First-principles data

At the r2SCAN+rVV10 level, the magnesium cadmium sulfide MgCd<sub>2</sub>S<sub>3</sub> in Cmc2<sub>1</sub>, #36 shows a net magnetic moment of 0.0 μB/atom. According to r2SCAN meta-GGA, intermetallic Fe<sub>3</sub>Al<sub>2</sub>Sn<sub>4</sub> in Cmcm, #63 has a theoretical band gap of 0.0 eV. At the r2SCAN meta-GGA level, the strontium iridium silicide SrIr<sub>4</sub>Si<sub>3</sub> in P4/mmm, #123 shows a formation energy of -0.8 eV/atom. According to r2SCAN+DMFT at 600 K with a fixed double counting, Heusler Ni<sub>2</sub>FeSi (double counting: fixed, bands: r2scan, kelvin: 600) has a magnetic ions' share of the states at the poorer edge of the gap by DMFT, taken as 0 if there is no gap or a wide band sets it of 0.00 % and a mean lasting moment of the Fe atoms by DMFT of 2.22 μB.